DFT-r2SCAN gives a neutral Bi vacancy (VBi) (site 3 of 3) in Ge₄Bi₃InTe₁₀ [Pm, monoclinic] (36-atom cell, chemical potentials of the pure elements) (remark: doubtful: it includes the strain energy of another functional's geometry) an energy of formation of 0.58 eV. r²SCAN+D3(BJ)-ATM+SOC predicts that SrCaNI [R-3m] (remark: doubtful) has a harmonic mean of the directional hole effective masses of 3.220 m₀.